Calculations on MnP-type platinum silicide (+1% equibiaxial strain in (001)) with SevenNet-0 (machine-learned potential) yield an E_strain of 0.985 meV per atom and an average in-plane stress (tensile positive) of 0.976 GPa.

With MEAM (force field), we obtain for wurtzite aluminum nitride (+0.75% equibiaxial strain in (0001)) an E_strain of 1.283 meV per atom and an average in-plane stress (tensile positive) of 2.577 GPa.

With DFT-PBEsol, we obtain for Ga5AlN2P4 (space group Cm, no. 8) (-1% uniaxial strain parallel to [010]) an E_strain of 0.855 meV per atom and a σ (uniaxial, tension positive) of -1.609 GPa.

With MACE-MPA-0 (machine-learned potential), we obtain for SnBi2Te4 (space group I-4m2) (+1% uniaxial strain along [001]) an E_strain of 0.769 meV per atom and a σ (uniaxial, tension positive) of 0.679 GPa.

With PET-OMat-S (machine-learned potential), we obtain for hexagonal diamond silicon (uniaxial ε_[1-100] = +1%, ε_⊥ = 0) an E_strain of 1.221 meV per atom and a σ (uniaxial, tension positive) of 1.855 GPa.

With DFT-r2SCAN, we obtain for InPS4 (space group I-4, no. 82) (+0.75% equibiaxial strain in (100)) an E_strain of 0.417 meV per atom and an average in-plane stress (tensile positive) of 0.353 GPa.

Calculations on WMoN2 (space group Pmm2, no. 25) (-3.6% uniaxial strain parallel to [001]) with MACE-MPA-0 (machine-learned potential) yield an E_strain of 22.80 meV per atom and a σ (uniaxial, tension positive) of -21.37 GPa.

Calculations on TaTi4C5 (space group I4/mmm, no. 139) (+1.6% equibiaxial strain in (100)) with PET-MAD-S 1.6 (machine-learned potential) yield an E_strain of 8.595 meV per atom and an average in-plane stress (tensile positive) of 8.136 GPa.